Simulation summary

TiZrSn2O6 (#99) by SevenNet-l3i5 (machine-learned potential) => total energy with respect to the Pmm2 structure -5.89 meV per atom
Ta2O5 (tantala) (#55) by MACE-MPA-0+D3(BJ) (machine-learned potential) (remark: doubtful: it relaxed to a cell whose proportions differ from the given one's by over 8%) => total energy with respect to the Pmm2 structure 85.87 meV per atom
TiHfPb2O6 (#99) by PBE+U (remark: doubtful: it includes the strain energy of another functional's geometry) => total energy with respect to the Pmm2 structure -3.92 meV per atom
HfZrPb2O6 (#99) by MACE-MPA-0+D3(BJ) (machine-learned potential) => total energy with respect to the Pmm2 structure -0.30 meV per atom
Pb2ZrTiO6 (PZT 50/50) (#25), Pm before optimization by SevenNet-l3i5 (machine-learned potential) => total energy with respect to the Pmm2 structure 0.00 meV per atom
Sr2SnPbO6 (I4/m) by GGA-PBEsol => total energy with respect to the Pmm2 structure -70.21 meV per atom
SiSn (P63mc) by GGA-PBE (remark: doubtful: it includes the strain energy of another functional's geometry) => total energy with respect to the Pmm2 structure -3.35 meV per atom
B2 cobalt aluminide by GGA-PBEsol (remark: doubtful: it includes the strain energy of another functional's geometry) => total energy with respect to the Pmm2 structure -334.1 meV per atom